DFT results

| crystal | space group | experiment | method | result |
|---|---|---|---|---|
| alpha-quartz GeO2 | P3121 | density = 4.23 g/cm³ (trigonal, C8 type), cohesive energy = 4.9094 eV per atom (hexagonal, 0 K) | r2SCAN meta-GGA | density 4.26 g/cm³; energy above the lowest-energy combination of other phases 58 meV atom⁻¹; cohesive energy 4.95 eV per atom |
| Lu2CoAl4Si2 | I4/mmm | - | r2SCAN meta-GGA | bulk modulus K 107 GPa |